* amorphous InGaZnO4 with 6.9 OH per nm², band of the antisymmetric W-F stretch of F bonded to W (the higher in wavenumber of 2 such; 2 modes per cell) at the reacting site after the step O-WF5* + H2O → O-WF4(OH)* + HF (earlier: WF6 binds at O-H and loses F as HF), 1.2 nm² cell: r2SCAN+rVV10 (remark: such values missed their lab check in r2SCAN+rVV10; one small patch, and a learned potential made the glass; the product may have lower forms; less sure, as it couples to atoms that were held) ω_harm (lowest mode of the band) 549 1/cm, harmonic vibrational frequency of the band's highest mode 578 1/cm, harmonic vibrational wavenumber for light polarised along the surface normal 553 1/cm, harmonic wavenumber ν̃ probed by an in-plane electric field 573 1/cm
* hexagonal boron nitride, defect pair of a C atom occupying a B lattice site and a B vacancy defect (CB–VB), at the measured lattice, charge -1, spin 1/2, about Cs symmetry, nucleus: B with 3 N at 1.38 to 1.47 Å, 2.86 Å from the atom with the most spin: hybrid DFT (HSE06) (remark: in a test radical the isotropic part was over 25% off the all-electron value) smallest-magnitude principal value of the ¹¹B hyperfine tensor -2.32 MHz, middle ¹¹B hyperfine tensor eigenvalue (ordered by magnitude) -10.1 MHz, principal ¹¹B hyperfine coupling constant with the largest absolute value -13.9 MHz, core contribution to A_iso(¹¹B) 1.70 MHz
* amorphous oxide with a metal composition of In:Ga:Zn = 3:1:1, In atom (bonded to 5 O; 3.72 Å from the defect) at interstitial H (charge -1; as H on metal; nearest metals In at 1.8 Å, In at 2.0 Å, Ga at 3.2 Å, Zn at 3.3 Å and Ga at 3.5 Å): LAK on r2SCAN geometries (remark: such values missed their lab check, which had only other elements; a learned potential made the glass; usually not the lowest form at this charge) C_Q(¹¹⁵In) -232 MHz
* amorphous In-Ga-Zn oxide (In:Ga:Zn = 1:2:1), Ga atom (with a share of the trapped electrons; neighbours O at 1.89, 1.97 and 2.02 Å; H at 2.05 Å; nearest metal Ga at 2.40 Å; 1.69 Å from the defect) at an O vacancy holding one H (charge -1; as H on metal; the missing O was bonded to 1 In and 2 Ga; nearest metals Ga at 1.7 Å, Ga at 2.1 Å, Ga at 2.5 Å, In at 3.2 Å and In at 3.4 Å): HSE06 on r2SCAN geometries (remark: such values missed their lab check; a learned potential made the glass; metals trap two of the electrons, and in HSE06 such forms are almost never as stable as charge +1; includes a lasting rearrangement of the glass) ⁷¹Ga quadrupole coupling C_Q (eQV_zz/h) -34.6 MHz, ηQ 0.27
* the reaction Cu(hfac)(cod)* + H* → Cu(cod)* + Hhfac* on Al-terminated θ-CuAl2(001) precovered with 13.7 H per nm², 1.83 nm² cell, Hhfac: hexafluoroacetylacetone (enol), cod: 1,5-cyclooctadiene, hfac: hexafluoroacetylacetonate: harmonic transition-state theory on rev-vdW-DF2 (remark: this method missed its lab check on clean surfaces' barriers; the surface itself rearranges; the layer rearranges into a higher form than its reference, and a lower one may exist; an adsorbed state may be short-lived; it may split as it lands; may include a further rebuilding of the surface; only an estimate, as no saddle converged; may be too fast, as any rise to the separated fragments isn't counted) base-10 logarithm of the per-site forward rate constant in s⁻¹ at 200 °C and unit coverages -8.2, base-10 logarithm of the per-site forward rate constant in s⁻¹ at 300 °C and unit coverages -4.4, base-10 logarithm of the per-site forward rate constant in s⁻¹ at 400 °C and unit coverages -1.8
* silicon dioxide, primary Si recoil, α-quartz structure, bonded to 4 O, 180-atom cell at 0 K, kicked about 3° off [0001], 42° from pointing at a bonded neighbour, on a line that passes 0.9 Å from the O atom 4.3 Å ahead, one trajectory after a recoil of 46.9 eV: r2SCAN molecular dynamics instantaneous KE of the primary recoil (t = 414.99 fs) 0.12 eV
* clean MgO(100), C atom (bonded to 3 H and C; one of 8 alike) of intact adsorbed Ti(OiPr)4, coverage 0.57 per nm²: r2SCAN ΔSCF on r2SCAN+rVV10 geometries (remark: its lab check passed, but had no case like this) EB(C 1s) (adsorbate-free surface E_vac = 0, calibrated to one experimental line) 289.43 eV
* Si–Ge bond cleavage in SiH(OH)₂-GeH₃ (a cluster model of SiGe) by aqueous F⁻ in the presence of NH₄⁺, 3 further explicit waters, etchant at 1 mol/L, its parts already together, associative path: PBE0-D3(BJ)/SMD//B3LYP-D4 (remark: this method missed its lab check; the change with temperature is unreliable; ωB97M-V's barriers for Ge and SiGe are far above those from measured etch rates) log10 of the per-bond transition state theory rate in s⁻¹ at 80 °C with 1 M preformed etchant complex 6.1
* aminated monoclinic HfO₂(001) with 3.8 bridging NH₂ and 3.8 bridging OH per nm², recoil ejection of H from the surface, kick along the outward normal to the H atom, which has 1 H-O bond to the surface and lies 1.39 Å below the highest atom, 1.06 nm² cell at 0 K: r2SCAN molecular dynamics (remark: not checked against measurements) threshold recoil energy 5.85 eV, ratio of the recoil energy threshold to the removal energy with atoms held fixed 1.12
* polar orthorhombic (Pca21) ZrO2 with N on 3.12% of the anion sites and Cl on 3.12% of the anion sites, stress-free, Zr32O60N2Cl2 cell, uniform polarization reversal with the polar and spacer layers swapping roles: r2SCAN+rVV10 mean distance moved by the anions relative to the cations 0.461 angstrom, effective anion charge averaged over the switching path -1.92 e
* the reaction TaF5* → TaF4* + F* on Si-terminated TaSi2(10-12) precovered with 6.5 CH3 per nm², 1.53 nm² cell: optB88-vdW//rev-vdW-DF2 (remark: the same calculation in rev-vdW-DF2 missed its lab check on clean surfaces' barriers; the surface itself rearranges; the layer rearranges into a higher form than its reference, and a lower one may exist; getting through the layer probably has a higher barrier; it binds differently on the clean surface) change in transition-state energy from the clean surface, with both energies relative to the gas 0.42 eV
* amorphous oxide with a metal composition of In:Ga:Zn = 10:1:1, O atom (bonded to 4 In at 2.09 to 2.28 Å), defect-free, quenched sample 7: HSE06 on r2SCAN geometries (remark: such values missed their lab check; a learned potential made the glass) ¹⁷O QCC (C_Q) 2.41 MHz